r²SCAN run on La₁₂Co₆Ga (Im3̄, #204) (remark: the magnetic order is undecided) finished: magnetic moment per atom = 0.0 μB per atom
r²SCAN with independent particles and HSE06's gap, at long wavelengths run on BaCa₂MgSi₂O₈ (P3̄, #147), gap: HSE06, wavelength: 193, thickness: 500 finished: zero-frequency IPA refractive index n(0) = 1.74, Δn(ω→0) in the IPA = 0.029
r²SCAN+U run on Mg₃NiO₄ (I4/mmm, #139) finished: elastic shear modulus = 128 GPa, elastic modulus = 310 GPa
r²SCAN run on Th3Ni2B2C3 (I4/mmm) finished: bulk modulus B = 175 GPa
HSE run on cubic Na₃PSe₄ (I4̄3m, #217) finished: HSE06 bulk modulus = 21.7 GPa, elastic shear modulus μ at the HSE06 level = 6 GPa, E (HSE06) = 17 GPa
the RPA on a second structure type (on r²SCAN's orbitals) run on ZnBeO₂ (I4̄2d, #122) finished: random phase approximation (RPA) energy difference, α-NaFeO₂-type minus given structure = 392 meV per atom, abs(ΔE_RPA) relative to the alpha-NaFeO₂-type phase = 392 meV per atom
r²SCAN run on LiAgO₂ (P2₁/c, #14) finished: bulk modulus B = 75 GPa
r²SCAN run on ThCu₂Sn (P6₃/mmc, #194) finished: bulk modulus B = 105 GPa